Calculated properties

crystal & symmetry & system & method & iridium Bader net charge in the minimum-energy state [e] & Ir magnetic moment in the lowest-energy configuration [μ_B] & defect relaxation volume in the ground state [Å^3] & shortest Ir–Si interatomic distance in the most stable configuration [Å] & shortest Ir–Ti interatomic distance in the most stable configuration [Å] \\
\hline
TiSi (titanium monosilicide) & Pnma, no. 62 & vacancy-mediated migration of iridium, Si-site substitution plus Si vacancy, b < c < a cell convention & r²SCAN & -2.35 & 0 & 2.6 & 2.42 & 2.46 \\